{"compound": "Pd1 Sn2 Zr6", "space_group": "#157", "method": "DFT (PBEsol)", "electronic DOS in a window of about ±0.4 eV centered on the Fermi energy [states/eV per atom]": 0.976}
{"compound": "Ag12 Mg1 Sn3", "space_group": "#123", "system": "neutral Ag vacancy (site 4 of 5), supercell size: 32 atoms", "method": "BLYP", "electronic DOS in a window of about ±0.4 eV centered on the Fermi energy [states/eV per atom]": 0.325}
{"compound": "Ag1 Mn1 Se2", "space_group": "#164", "system": "neutral Se vacancy, supercell size: 36 atoms", "method": "DFT-LDA", "electronic DOS in a window of about ±0.4 eV centered on the Fermi energy [states/eV per atom]": 0.386, "degree of spin polarisation around EF [%]": 73.97, "net spin magnetisation per cell [μ_B]": 36.02, "largest single-site spin moment (m_max) [μ_B]": 4.312}
{"compound": "Ba1 K2 Mn1 O8 V2", "space_group": "#164", "system": "neutral O vacancy (5-fold site), supercell size: 28 atoms", "method": "hybrid DFT (HSE06)", "theoretical widest gap in the density of states around EF [eV]": 2.289, "theoretical E_gap (HOMO-LUMO) [eV]": 2.289, "net spin magnetisation per cell [μ_B]": 10, "largest single-site spin moment (m_max) [μ_B]": 4.415}
{"compound": "(10-10) Bi1 Ir1 Y1 surface", "space_group": "#189", "system": "film 6.6 angstroms in thickness", "method": "PET-OMat-S (machine-learned potential)", "surface energy γ [J/m²]": 0.91}
{"compound": "Sr3Pd8Au", "space_group": "C2/m", "system": "neutral Pd vacancy (6-fold site), 36-atom cell", "method": "GAM", "electronic DOS in a window of about ±0.4 eV centered on the Fermi energy [states/eV per atom]": 0.583}
{"compound": "Ba1 O9 Si4", "space_group": "#188", "system": "Ga substitutional on Si (6-fold site), 1-in-8 replacement", "method": "TASK", "reflectance at 589 nm [%]": 2.863, "refractive index at 589 nm": 1.400, "k at 589 nm": 0.072, "refractive index at 193 nm": 1.630, "k at 193 nm": 0.001}
{"compound": "Ba2 Mo1 O6 Ti1", "space_group": "#225", "method": "vdW-DF3-opt2", "remark": "doubtful", "electronic DOS in a window of about ±0.4 eV centered on the Fermi energy [states/eV per atom]": 0.408}
{"compound": "Cr2ZnC", "space_group": "R-3m", "method": "N12", "electronic DOS in a window of about ±0.2 eV centered on the Fermi energy [states/eV per atom]": 1.022, "mean Fermi velocity ⟨vF⟩ [10⁵ m/s]": 2.303}
{"compound": "(010) Mg1 Te3 Zn2 surface", "space_group": "#36", "system": "film 11.4 angstroms in thickness", "method": "hybrid DFT (HSE06)", "theoretical minimum vertical band gap [eV]": 2.677}
{"compound": "Ca4Sn2N", "space_group": "I41/amd", "method": "hybrid DFT (HSE06)", "electronic DOS in a window of about ±0.4 eV centered on the Fermi energy [states/eV per atom]": 0.389}
{"compound": "B2 CoFe", "space_group": "Pm-3m", "system": "Bi substituting for Fe, 1 in 16", "method": "SevenNet-l3i5 (machine-learned potential)", "energy of substitution [eV]": 0.87}
{"compound": "Co7 Ge6 Hf4", "space_group": "#229", "system": "W substitutional on Hf, 1-in-8 replacement", "method": "hybrid DFT (HSE06)", "remark": "doubtful: the cell isn't fully relaxed", "energy of substitution [eV]": -3.16}
{"compound": "As1 Ge2 Si13", "space_group": "#1", "system": "intermediate pair", "method": "DFT-LDA", "remark": "doubtful: it includes the strain energy of another functional's geometry", "pairwise interaction energy ΔE_int (positive = repulsive) [eV]": -0.010}
{"compound": "Al3 Cu1 Pd4", "space_group": "#123", "system": "neutral Al vacancy (14-fold site), supercell size: 32 atoms", "method": "DFT (r2SCAN)", "average nearest-neighbor outward relaxation at the defect site [Å]": -0.021, "maximum displacement of a host atom from its unrelaxed position [Å]": 0.086}
{"compound": "Ba4PbAt4", "system": "(001) film, about 11 Å thick (on the ordered crystal's own axes), with Cl for the outermost At", "method": "DFT (PBEsol)", "ionization potential [eV]": 2.65}
{"compound": "Al8 Hf3 Nb1", "space_group": "#8", "system": "Zn substitutional on Al (site 2 of 4), 1-in-24 replacement", "method": "r2SCAN+SOC", "remark": "doubtful: it includes the strain energy of another functional's geometry", "energy of substitution [eV]": -0.24}
{"compound": "(10-10) N2 Y1 Zr1 surface", "space_group": "#166", "system": "film 9.5 angstroms in thickness", "method": "DFT-LDA", "remark": "doubtful: it includes the strain energy of another functional's geometry", "surface energy γ [J/m²]": 3.07}
{"compound": "RuSeTe", "space_group": "P213", "system": "(001) surface, 6.2 Å film", "method": "DFT (r2SCAN)", "electron affinity [eV]": 4.29}
{"compound": "Ag2 Hg1 O1 Se1 Si1 Te2", "space_group": "#8", "method": "BEEF-vdW", "remark": "doubtful: it includes the strain energy of another functional's geometry", "enthalpy of formation [eV per atom]": -0.36}
{"compound": "BeGeN2", "system": "(110) film, about 7 Å thick (on the ordered crystal's own axes), with Mg for the outermost Be", "method": "HISS+SOC", "electron affinity [eV]": 2.40}
{"compound": "Cd3 Hg1 Mg1 Se1 Te4", "space_group": "#1", "method": "PBEsol+D3", "cell volume per atom [Å^3/atom]": 32.0}
{"compound": "(0001) Mo1 Pd3 Pt3 surface", "space_group": "#176", "system": "film 4.5 angstroms in thickness", "method": "DFT (r2SCAN)", "surface energy γ [J/m²]": 1.85}
{"compound": "(100) Ca4 N1 Pd2 surface", "space_group": "#139", "system": "film 4.7 angstroms in thickness", "method": "hybrid DFT (HSE06)", "electronic DOS in a window of about ±0.2 eV centered on the Fermi energy [states/eV per atom]": 0.400}
{"compound": "As3 Ga1 In6 P4", "space_group": "#8", "system": "neutral Li interstitial defect, 28-atom supercell, referenced to the pure elements", "method": "SG4", "remark": "doubtful: it includes the strain energy of another functional's geometry", "ΔEf [eV]": -0.15}
{"compound": "Li2TlAsSe4", "space_group": "I-42m", "method": "SevenNet-0 (machine-learned potential)", "remark": "doubtful: it relaxed to a cell whose proportions differ from the given one's by over 8%", "B0 [GPa]": 18}
{"compound": "Ta4CrW3N4", "space_group": "I4mm", "method": "hybrid DFT (HSE06)", "shear sound speed (polycrystalline) [km/s]": 3.595, "θD from the mean sound velocity [K]": 519.3}
{"compound": "Zr3TaMn8", "space_group": "Cm", "system": "Fe substituting for Mn (site 3 of 4), 1 in 24", "method": "DFT (PBEsol)", "electronic DOS in a window of about ±0.4 eV centered on the Fermi energy [states/eV per atom]": 1.265, "degree of spin polarisation around EF [%]": 16.68, "net spin magnetisation per cell [μ_B]": 16.99, "largest single-site spin moment (m_max) [μ_B]": 1.434}
{"compound": "(11-20) Cd4 Se1 Te4 Zn1 surface", "space_group": "#160", "system": "film 6.7 angstroms in thickness", "method": "DFT (r2SCAN)", "theoretical minimum vertical band gap [eV]": 1.881}
{"compound": "Hf1 Mn1 Ru2 Sc2", "space_group": "#139", "method": "MACE-MPA-0 (machine-learned potential)", "enthalpy of formation [eV per atom]": -0.45}
{"compound": "Ti5Mo", "space_group": "P-1", "method": "HSEsol", "electronic DOS in a window of about ±0.2 eV centered on the Fermi energy [states/eV per atom]": 0.768}
{"compound": "TiNi3Si4", "space_group": "Pmc21", "system": "neutral Ni vacancy (12-fold site), 32-atom cell, from the pure elements", "method": "DFT (r2SCAN)", "ΔEf [eV]": 1.85}